DFT results

An In atom (neighbours O at 2.03, 2.10, 2.13, 2.15 and 2.22 Å; nearest metal Ga at 3.09 Å; 2.47 Å from the defect) at an O vacancy (charge +1; the missing O was bonded to 1 In and 2 Ga; nearest metals Ga at 1.8 Å, Ga at 2.0 Å, In at 2.5 Å, In at 3.2 Å and Ga at 3.7 Å) in a-InGaZnO₄ model prepared by cooling at 3 K/ps was studied in LAK on r2SCAN geometries (remark: a learned potential made the glass; this form is never the stable one in HSE06), where its s contribution to the local spin moment in the PAW sphere equals -0.002 electrons, its p-electron spin moment of the atom within its PAW sphere equals 0.000 electrons and its d spin density integrated over the atom's PAW sphere equals 0.003 electrons.